Simulation summary

At the HSE06 level, ZnSiSbAs [I2₁2₁2₁] (remark: doubtful: it includes the strain energy of another functional's geometry) shows an enthalpy of mixing ΔH_mix from the I4̄2d end members ZnSiAs₂ and ZnSiSb₂ of 33.96 meV atom⁻¹.

At the LDA level, Zn₂Si₂SbAs₃ [C2] shows an enthalpy of mixing ΔH_mix from the I4̄2d end members ZnSiAs₂ and ZnSiSb₂ of 17.59 meV atom⁻¹.